vdW-DF-cx gives a 2D form of trigonal HfSeTe in No. 156 (2 layers) (remark: doubtful) an electron work function of 4.98 eV.
rev-vdW-DF2 predicts that the (11-20) face of trigonal Al2Cu2Ga in No. 156 (4.1 Å film) (remark: doubtful: it includes the strain energy of another functional's geometry) has a γ_surf of 0.99 J/m2.
GGA-PBEsol predicts that the (110) face of L10 NiZn (7.7 Å film) has a density of states within about 0.2 eV of the Fermi energy of 0.540 states/eV per atom.
GGA-PBEsol predicts that a substitutional Ge impurity at the Sb site (site 2 of 2) in trigonal Al3AsSb2 in No. 156 (12.5% Ge) has an a of 4.197 Å, a cell parameter along the c axis of 10.41 Å, a mean dopant–neighbour distance over the 4 closest atoms of 2.459 Å and a relative variation of the volume per atom of -1.912 %.
revPBE gives the (11-20) face of trigonal C4MoSi3 in No. 156 (6.2 Å film) a CBM depth below vacuum of 4.26 eV.
GGA-PBEsol gives a 2D form of S2Se4W3 a ΔH_f of -0.70 eV atom⁻¹.
HSE06@PBE predicts that a 2D form of monoclinic PtS2Se2Sn in No. 10 (2 layers) has a VBM depth below vacuum of 5.96 eV.
GGA-PBEsol predicts that the (001) surface of HfNbN2 in Pmmn (5.3 Å film) has a density of states within about 0.2 eV of the Fermi energy of 0.632 states/eV per atom.
HSE gives a substitutional Ti impurity at the vanadium site in orthorhombic MnO4V in No. 65 (12.5% Ti) a M_tot per cell of 31 μB and a maximum site-projected spin moment of 2.648 μB.
GGA-PBE gives In substituting for Al (site 1 of 2) in Al4Hf2C5 in R-3m (8.33% In) an a of 3.344 Å, a cell parameter along the c axis of 41.45 Å, a mean dopant–neighbour distance over the 4 closest atoms of 2.248 Å and a relative variation of the volume per atom of 1.993 %.
GGA-PBE predicts that a 2D form of ordered Sb2Te1.75S1.25 has a calculated band-gap energy of 0.79 eV.
GGA-PBE predicts that a substitutional Ta impurity at the Zr site (site 1 of 2) in tetragonal ordered Hf0.25Zr0.75O2 in No. 121 (1 in 12) (remark: doubtful: it includes the strain energy of another functional's geometry) has a ΔE_sub of 3.35 eV.
GGA-PBEsol gives a neutral O monovacancy (site 1 of 2) in monoclinic MgC4H4O4 in No. 5 (26-atom cell, from the pure elements) a ΔE_f of 4.96 eV.
GGA-PBEsol predicts that the (0001) surface of Nb2WMo2 in R-3m (9.2 Å film) has an electron work function of 3.99 eV.
PBE+D3(BJ) predicts that trigonal CeOS in No. 156 has a calculated band-gap energy of 0.36 eV.
HSE06@PBE gives KNaI2 in R-3m a calculated widest DOS gap near the Fermi level E_F of 4.753 eV and a calculated highest occupied to lowest unoccupied eigenvalue gap of 4.753 eV.
GGA-PBE predicts that Y2Sc3AlN6 in Cm has a hole conductivity effective mass (directional harmonic mean) of 0.591 m_0.
SevenNet-l3i5 (machine-learned potential) predicts that Zn2SnSiO6 in R3 has a mean atomic volume of 10.2 Å3/atom.
GGA-PBEsol predicts that Si3Ge2Sn in P3m1 has a ΔH_f of 0.09 eV atom⁻¹.
GGA-PBE predicts that a substitutional Li impurity at the Ni site in B2 GaNi in No. 221 (1 in 16) has a ΔE_sub of 0.12 eV.
WC gives α-Ga2O3 in R-3c (remark: doubtful: it includes the strain energy of another functional's geometry) a ΔH_f of -1.89 eV atom⁻¹. Experimentally, Ga2O3 (C2/m) has a formation enthalpy of -1089.8 kJ/mol (298 K).
GGA-PBE predicts that orthorhombic CrMoO4 in No. 65 (remark: not the ground state) has a total magnetic moment per atom of 0.54 μ_B/atom.
PBE+D3(BJ) predicts that a substitutional N impurity at the S site (site 1 of 3) in trigonal Pb2S6Ti in No. 164 (16.7% N) has an a of 3.628 Å, a cell parameter along the c axis of 15.75 Å, a mean dopant–neighbour distance over the 3 closest atoms of 2.311 Å and a relative variation of the volume per atom of -9.157 %.
GGA-PBE predicts that tetragonal AgTi2 in No. 139 has a mean atomic volume of 17.3 Å3/atom.
r²SCAN predicts that a substitutional In impurity at the Mg site (next to 1 Se and 3 Te) in hexagonal Mg3SeTe2 in No. 186 (1 in 18) (remark: doubtful) has a M_tot per cell of 0.333 μB and a maximum site-projected spin moment of 0.080 μB.
GGA-PBEsol gives a 2D form of ordered Sb2Se1.5Te1.5 (remark: doubtful) a CBM depth below vacuum of 4.58 eV.
GGA-PBEsol predicts that ThGeO4 in I41/amd has an incompressibility of 166 GPa. In the lab, it shows a bulk modulus of 166 GPa (zircon, powder, 298 K, 3rd order Birch-Murnaghan fit, high-pressure X-ray diffraction).
GGA-PBE gives a substitutional Br impurity at the S site in orthorhombic Au3S2TaTe2 in No. 35 (under -0.8% of biaxial strain in the (010) plane (on the ordered crystal's own axes), 1 in 8) (remark: doubtful: the moment doesn't fit the electron count, so bands are partly filled on this k-mesh) a M_tot per cell of 0.750 μB and a maximum site-projected spin moment of 0.298 μB.
PET-OMat-S (machine-learned potential) gives trigonal Fe8MoTiW2 in No. 156 an isotropic shear modulus μ (Hill approximation) of 90.30 GPa, an E_VRH of 230.1 GPa, a C11 of 301.5 GPa, a C12 of 101.2 GPa, a C13 of 107.8 GPa and a C33 of 291.0 GPa.
GGA-PBEsol predicts that Bi substituting for Ge (site 3 of 3) in SnSi6Ge7 in R3 (1 in 21) has an a of 10.56 Å, a cell parameter along the c axis of 9.762 Å, a mean dopant–neighbour distance over the 4 closest atoms of 2.714 Å and a relative variation of the volume per atom of 1.483 %.
SevenNet-0 (machine-learned potential) predicts that Ni3Ga4 in C2/m has an isotropic shear modulus μ (Hill approximation) of 28.24 GPa and an E_VRH of 77.38 GPa.
rev-vdW-DF2 gives a sheet of SnGeSeTe in P21/m (4 layers) a calculated band-gap energy of 0.62 eV.